First-principles data

Task: estimate the RPBE on rescaled rev-vdW-DF2 geometries result for As in place of one Ni atom 0.7 Å below the Ni-terminated δ-Ni2Si(100) surface (axes b < a < c, As relaxes off the site) (remark: the same calculation in rev-vdW-DF2 missed its lab check on pure metals; reference state: a host atom moved far off its site).
Answer: seg. energy (ref. like site at depth 3.8 Å, negative favors this site) -1.67 eV

Task: estimate the rev-vdW-DF2 result for the reaction cyclo[C(CH2CH3)CH2CH2CH2CH]* → cyclo[C(CH2CH3)CH2CH2CHCH]* + H* on Si-terminated NiSi2(111).
Answer: C-H bond length in the transition state (breaking bond) 1.38 Å, magnitude of the TS imaginary frequency with the slab atoms held fixed 763 cm-1, q<sub>ads</sub>(TS), net Bader charge -0.49 e and ΔZPE‡ (forward) -0.18 eV

Task: estimate the r²SCAN with semicore states result for a Zn atom (bonded to 4 O at 1.91 to 2.02 Å) in amorphous indium gallium zinc oxide with an atomic ratio of In:Ga:Zn = 1:1:2 (defect-free, quenched sample 5) (remark: such values missed their lab check; a learned potential made the glass).
Answer: ⁶⁷Zn NMR quadrupolar coupling parameter C_Q 17.0 MHz

Q: What does harmonic transition-state theory on r²SCAN+rVV10//rev-vdW-DF2 give for the reaction Mo((CH3)3CN)* → Mo* + (CH3)3CN* on Mo(110) precovered with 10.7 O per nm² (1.12 nm² cell) (remark: the same calculation in rev-vdW-DF2 missed its lab check on clean surfaces' barriers; the layer rearranges into a higher form than its reference, and a lower one may exist; the layer has a lower arrangement that the search missed; no saddle, and the path may rise further)?
A: The log10 of the forward rate coefficient in s⁻¹ at 200 °C is 9.0, the log10 of the forward rate coefficient in s⁻¹ at 300 °C is 9.5 and the log10 of the forward rate coefficient in s⁻¹ at 400 °C is 9.9.

Task: estimate the r²SCAN+rVV10 result for a free-standing (01-11) film of 6 cation layers cut from hexagonal (P-3m1) La2O3 (indexed on a 3.9 × 3.9 × 6.1 Å cell, 2×1 cell, with 3 H2O taken up on each face per 55 Å² cell) (remark: not checked against measurements).
Answer: diagonal component of the surface stress tensor along the 7.86 Å cell edge (tension positive) 1.08 N/m, surface stress in the in-plane direction orthogonal to the 7.86 Å edge of the surface cell (positive values tensile) 0.82 N/m and abs. shear surface stress (along the 7.86 Å cell axis) 0.17 N/m

Task: estimate the r²SCAN+rVV10//rev-vdW-DF2 result for SiH<sub>3</sub>SiH<sub>2</sub> adsorbed on (100)-oriented CoSi with Co/Si termination after predeposition of 12.8 Si atoms/nm² (1.17 nm² cell) (remark: the same calculation in rev-vdW-DF2 missed its lab check on clean surfaces; the slab's lower magnetic state isn't used).
Answer: formation energy w.r.t. SiH<sub>4</sub>(g) + H<sub>2</sub>(g) -0.60 eV and adsorption energy relative to that on the clean surface (positive = destabilized) 2.20 eV

Q: What does rev-vdW-DF2//r²SCAN+rVV10 give for NEt3 adsorbed on Si(100)-(2×1), with one OH and one H on each dimer, and every OH on the same side of the row (coverage 0.85 per nm², intact) (remark: not checked against measurements)?
A: The adsorption energy, defined as E(adsorbate/surface) − E(surface) − E(free adsorbate) is -0.87 eV.

Q: What does r2SCAN give for the γ-line for a rigid shift of 1/6[11-2] on the (111) plane of BAs (space group F-43m) (in the glide set, with 2×10²⁰ free holes per cm³) (remark: not checked against measurements)?
A: The unstable SFE with out-of-plane relaxation only is 2402 mJ/m², the fractional slip displacement at the energy maximum, relaxed only along the plane normal is 0.5, the ideal shear strength (atoms relaxed only normal to the slip plane) is 40.33 GPa and the GSFE at full slip (normal relaxation only) is 56.4 mJ/m².